DFT results

Calculations on ScIr3B4 (P63/m) (r2SCAN structure) with LAK yield a product ρλ of resistivity and mean free path (constant mean free path, along a) of 63.2 ×10⁻¹⁶ Ω m², a product ρλ of resistivity and mean free path (constant mean free path, along c) of 46.8 ×10⁻¹⁶ Ω m² and a product ρλ of resistivity and mean free path (constant mean free path, from the conductivity's mean over directions) of 56.6 ×10⁻¹⁶ Ω m².

With r2SCAN with spin–orbit coupling, we obtain for GaSc3C (No. 221) (r2SCAN-relaxed structure) (remark: its Fermi surface is small, so slight doping could change this greatly) a product ρλ of resistivity and mean free path (constant mean free path) of 253 ×10⁻¹⁶ Ω m².

With r2SCAN with spin–orbit coupling, we obtain for TaIrTe4 (Pmn21) (r2SCAN structure, axes a < b < c) (remark: without dispersion, so weakly bound layers or chains may lie too far apart; its Fermi surface is small, so slight doping could change this greatly) a product ρλ of resistivity and mean free path (constant mean free path, along a) of 117 ×10⁻¹⁶ Ω m², a product ρλ of resistivity and mean free path (constant mean free path, along b) of 2500 ×10⁻¹⁶ Ω m², a product ρλ of resistivity and mean free path (constant mean free path, along c) of 992 ×10⁻¹⁶ Ω m² and a product ρλ of resistivity and mean free path (constant mean free path, from the conductivity's mean over directions) of 300 ×10⁻¹⁶ Ω m².

With TASK, we obtain for Heusler InNi2Sc (remark: not checked against measurements) a product ρλ of resistivity and mean free path (constant mean free path) of 9.22 ×10⁻¹⁶ Ω m².

With LAK, we obtain for Ni2SrAs2 (No. 139) (r2SCAN-relaxed structure) a product ρλ of resistivity and mean free path (constant mean free path, along a) of 9.75 ×10⁻¹⁶ Ω m², a product ρλ of resistivity and mean free path (constant mean free path, along c) of 22.6 ×10⁻¹⁶ Ω m² and a product ρλ of resistivity and mean free path (constant mean free path, from the conductivity's mean over directions) of 12.0 ×10⁻¹⁶ Ω m².

With DFT-r2SCAN, we obtain for Sc3P2 (No. 62) (r²SCAN geometry, b < a < c setting) a product ρλ of resistivity and mean free path (constant mean free path, along a) of 53.8 ×10⁻¹⁶ Ω m², a product ρλ of resistivity and mean free path (constant mean free path, along b) of 16.6 ×10⁻¹⁶ Ω m², a product ρλ of resistivity and mean free path (constant mean free path, along c) of 61.7 ×10⁻¹⁶ Ω m² and a product ρλ of resistivity and mean free path (constant mean free path, from the conductivity's mean over directions) of 31.6 ×10⁻¹⁶ Ω m².

Calculations on TiAl3-type Ga3Ta (r2SCAN-relaxed structure) with LAK yield a product ρλ of resistivity and mean free path (constant mean free path, along a) of 50.4 ×10⁻¹⁶ Ω m², a product ρλ of resistivity and mean free path (constant mean free path, along c) of 39.1 ×10⁻¹⁶ Ω m² and a product ρλ of resistivity and mean free path (constant mean free path, from the conductivity's mean over directions) of 46.0 ×10⁻¹⁶ Ω m².

With DFT-r2SCAN, we obtain for ZrNiAl-type RuHfP (r2SCAN-relaxed structure) a product ρλ of resistivity and mean free path (constant mean free path, along a) of 33.0 ×10⁻¹⁶ Ω m², a product ρλ of resistivity and mean free path (constant mean free path, along c) of 7.85 ×10⁻¹⁶ Ω m² and a product ρλ of resistivity and mean free path (constant mean free path, from the conductivity's mean over directions) of 16.0 ×10⁻¹⁶ Ω m².

Calculations on GaRh5Sc2B2 (No. 127) (r2SCAN-relaxed structure) with DFT-HSE06 yield a product ρλ of resistivity and mean free path (constant mean free path, along a) of 40.5 ×10⁻¹⁶ Ω m², a product ρλ of resistivity and mean free path (constant mean free path, along c) of 21.6 ×10⁻¹⁶ Ω m² and a product ρλ of resistivity and mean free path (constant mean free path, from the conductivity's mean over directions) of 31.4 ×10⁻¹⁶ Ω m².

Calculations on HgY (No. 221) (r2SCAN-relaxed structure) with DFT-HSE06 yield a product ρλ of resistivity and mean free path (constant mean free path) of 12.5 ×10⁻¹⁶ Ω m².

Calculations on Al3Os2 (No. 139) with LAK (remark: not checked against measurements) yield a product ρλ of resistivity and mean free path (constant mean free path, along a) of 12.3 ×10⁻¹⁶ Ω m², a product ρλ of resistivity and mean free path (constant mean free path, along c) of 40.6 ×10⁻¹⁶ Ω m² and a product ρλ of resistivity and mean free path (constant mean free path, averaged over directions) of 16.1 ×10⁻¹⁶ Ω m².

Calculations on NiSc (No. 221) with r2SCAN with spin–orbit coupling (remark: not checked against measurements) yield a product ρλ of resistivity and mean free path (constant mean free path) of 7.19 ×10⁻¹⁶ Ω m².

With DFT-HSE06, we obtain for Zn3Ni2Ge (No. 227) (r2SCAN-relaxed structure) a product ρλ of resistivity and mean free path (constant mean free path) of 13.2 ×10⁻¹⁶ Ω m².

Calculations on Ru3La2Ge5 (No. 72) (geometry optimized at the r²SCAN level, axis convention c < a < b) with LAK yield a product ρλ of resistivity and mean free path (constant mean free path, along a) of 78.6 ×10⁻¹⁶ Ω m², a product ρλ of resistivity and mean free path (constant mean free path, along b) of 155 ×10⁻¹⁶ Ω m², a product ρλ of resistivity and mean free path (constant mean free path, along c) of 53.7 ×10⁻¹⁶ Ω m² and a product ρλ of resistivity and mean free path (constant mean free path, from the conductivity's mean over directions) of 79.3 ×10⁻¹⁶ Ω m².

With LAK, we obtain for IrLi (No. 187) (r2SCAN-relaxed structure) a product ρλ of resistivity and mean free path (constant mean free path, along a) of 5.46 ×10⁻¹⁶ Ω m², a product ρλ of resistivity and mean free path (constant mean free path, along c) of 935 ×10⁻¹⁶ Ω m² and a product ρλ of resistivity and mean free path (constant mean free path, from the conductivity's mean over directions) of 8.16 ×10⁻¹⁶ Ω m².

With DFT-PBEsol, we obtain for Zn2Nb Laves phase (r2SCAN-relaxed structure) a product ρλ of resistivity and mean free path (constant mean free path, along a) of 32.9 ×10⁻¹⁶ Ω m², a product ρλ of resistivity and mean free path (constant mean free path, along c) of 32.5 ×10⁻¹⁶ Ω m² and a product ρλ of resistivity and mean free path (constant mean free path, from the conductivity's mean over directions) of 32.8 ×10⁻¹⁶ Ω m².

Calculations on D024 ZrPd3 (P63/mmc) (r2SCAN structure) with r2SCAN with spin–orbit coupling yield a product ρλ of resistivity and mean free path (constant mean free path, along a) of 41.8 ×10⁻¹⁶ Ω m², a product ρλ of resistivity and mean free path (constant mean free path, along c) of 24.9 ×10⁻¹⁶ Ω m² and a product ρλ of resistivity and mean free path (constant mean free path, from the conductivity's mean over directions) of 34.1 ×10⁻¹⁶ Ω m².

With DFT-r2SCAN, we obtain for Al2Ca3Si2 (No. 71) (r²SCAN geometry, a < b < c setting) a product ρλ of resistivity and mean free path (constant mean free path, along a) of 22.7 ×10⁻¹⁶ Ω m², a product ρλ of resistivity and mean free path (constant mean free path, along b) of 31.0 ×10⁻¹⁶ Ω m², a product ρλ of resistivity and mean free path (constant mean free path, along c) of 283 ×10⁻¹⁶ Ω m² and a product ρλ of resistivity and mean free path (constant mean free path, from the conductivity's mean over directions) of 37.6 ×10⁻¹⁶ Ω m².

Calculations on B2 BeCu (r2SCAN-relaxed structure) with DFT-HSE06 yield a product ρλ of resistivity and mean free path (constant mean free path) of 6.34 ×10⁻¹⁶ Ω m².

With LAK, we obtain for Pt9Sc5Si7 (No. 174) (r2SCAN-relaxed structure) a product ρλ of resistivity and mean free path (constant mean free path, along a) of 99.9 ×10⁻¹⁶ Ω m², a product ρλ of resistivity and mean free path (constant mean free path, along c) of 42.7 ×10⁻¹⁶ Ω m² and a product ρλ of resistivity and mean free path (constant mean free path, from the conductivity's mean over directions) of 69.1 ×10⁻¹⁶ Ω m².

With LAK, we obtain for Ga12PdLu4 (No. 229) (r2SCAN-relaxed structure) a product ρλ of resistivity and mean free path (constant mean free path) of 30.6 ×10⁻¹⁶ Ω m².

Calculations on Sn2ZnLu (No. 129) (r2SCAN-relaxed structure) with DFT-PBEsol yield a product ρλ of resistivity and mean free path (constant mean free path, along a) of 12.1 ×10⁻¹⁶ Ω m², a product ρλ of resistivity and mean free path (constant mean free path, along c) of 19.5 ×10⁻¹⁶ Ω m² and a product ρλ of resistivity and mean free path (constant mean free path, from the conductivity's mean over directions) of 13.9 ×10⁻¹⁶ Ω m².

With DFT-HSE06, we obtain for nickeline (nickel arsenide) (r2SCAN-relaxed structure) (remark: the lattice has imaginary phonons at 295 K in one or more functionals) a product ρλ of resistivity and mean free path (constant mean free path, along a) of 9.39 ×10⁻¹⁶ Ω m², a product ρλ of resistivity and mean free path (constant mean free path, along c) of 8.60 ×10⁻¹⁶ Ω m² and a product ρλ of resistivity and mean free path (constant mean free path, from the conductivity's mean over directions) of 9.11 ×10⁻¹⁶ Ω m².

With DFT-r2SCAN, we obtain for C49 titanium disilicide (No. 63) (DFT-r2SCAN optimised structure, a0 < c0 < b0) a product ρλ of resistivity and mean free path (constant mean free path, along a) of 18.8 ×10⁻¹⁶ Ω m², a product ρλ of resistivity and mean free path (constant mean free path, along b) of 42.2 ×10⁻¹⁶ Ω m², a product ρλ of resistivity and mean free path (constant mean free path, along c) of 18.1 ×10⁻¹⁶ Ω m² and a product ρλ of resistivity and mean free path (constant mean free path, from the conductivity's mean over directions) of 22.7 ×10⁻¹⁶ Ω m².

With DFT-r2SCAN, we obtain for Zr5CuSb3 (P63/mcm) (r2SCAN structure) a product ρλ of resistivity and mean free path (constant mean free path, along a) of 42.3 ×10⁻¹⁶ Ω m², a product ρλ of resistivity and mean free path (constant mean free path, along c) of 12.5 ×10⁻¹⁶ Ω m² and a product ρλ of resistivity and mean free path (constant mean free path, from the conductivity's mean over directions) of 23.6 ×10⁻¹⁶ Ω m².

With DFT-r2SCAN, we obtain for Nb2SnC MAX phase (P63/mmc) (r2SCAN structure) a product ρλ of resistivity and mean free path (constant mean free path, along a) of 9.79 ×10⁻¹⁶ Ω m², a product ρλ of resistivity and mean free path (constant mean free path, along c) of 18.1 ×10⁻¹⁶ Ω m² and a product ρλ of resistivity and mean free path (constant mean free path, from the conductivity's mean over directions) of 11.6 ×10⁻¹⁶ Ω m².

Calculations on ZrCu2P2 (P-3m1) (r2SCAN structure) with DFT-HSE06 yield a product ρλ of resistivity and mean free path (constant mean free path, along a) of 60.8 ×10⁻¹⁶ Ω m², a product ρλ of resistivity and mean free path (constant mean free path, along c) of 36.9 ×10⁻¹⁶ Ω m² and a product ρλ of resistivity and mean free path (constant mean free path, from the conductivity's mean over directions) of 50.0 ×10⁻¹⁶ Ω m².

Calculations on Sn4Pt (No. 68) (geometry optimized at the r²SCAN level, axis convention c < a < b) with r2SCAN with spin–orbit coupling yield a product ρλ of resistivity and mean free path (constant mean free path, along a) of 31.0 ×10⁻¹⁶ Ω m², a product ρλ of resistivity and mean free path (constant mean free path, along b) of 27.8 ×10⁻¹⁶ Ω m², a product ρλ of resistivity and mean free path (constant mean free path, along c) of 26.6 ×10⁻¹⁶ Ω m² and a product ρλ of resistivity and mean free path (constant mean free path, from the conductivity's mean over directions) of 28.4 ×10⁻¹⁶ Ω m².

With DFT-HSE06, we obtain for Pb2P3O10 (No. 8) (geometry optimized at the r²SCAN level, axis convention c < a < b) a product ρλ of resistivity and mean free path (constant mean free path, from the conductivity's mean over directions) of 45.7 ×10⁻¹⁶ Ω m².

Calculations on Ga4YLi (No. 187) (r2SCAN-relaxed structure) with DFT-PBEsol yield a product ρλ of resistivity and mean free path (constant mean free path, along a) of 62.7 ×10⁻¹⁶ Ω m², a product ρλ of resistivity and mean free path (constant mean free path, along c) of 95.8 ×10⁻¹⁶ Ω m² and a product ρλ of resistivity and mean free path (constant mean free path, from the conductivity's mean over directions) of 70.9 ×10⁻¹⁶ Ω m².

Calculations on Pt3Ta (No. 11) (r²SCAN geometry, a < b < c setting) with r2SCAN with spin–orbit coupling yield a product ρλ of resistivity and mean free path (constant mean free path, from the conductivity's mean over directions) of 31.5 ×10⁻¹⁶ Ω m².

With LAK, we obtain for Ni2BaP2 (No. 139) (r2SCAN-relaxed structure) a product ρλ of resistivity and mean free path (constant mean free path, along a) of 8.18 ×10⁻¹⁶ Ω m², a product ρλ of resistivity and mean free path (constant mean free path, along c) of 27.0 ×10⁻¹⁶ Ω m² and a product ρλ of resistivity and mean free path (constant mean free path, from the conductivity's mean over directions) of 10.7 ×10⁻¹⁶ Ω m².